r2SCAN meta-GGA predicts that hexagonal MnCu$_{4}$In(10$\bar{1}$0) [P6$_{3}$mc, no. 186] (top layer MnCuIn, then 2 Cu) has a sphere-integrated magnetic moment of the topmost manganese atoms of 4.25 μB.